{"formula": "Cs3RhF6 (cesium rhodium fluoride)", "sg": "#148", "case": "Ba on the Cs site (Ba_Cs) (site 1 of 2), 1/9 substitution", "xc": "BLYP", "substitution energy [eV]": -1.71}
{"formula": "Ti4CoBi2 intermetallic", "sg": "#140", "case": "(101) slab, 8.7 Å thick", "xc": "PBEsol", "work function Φ [eV]": 3.81}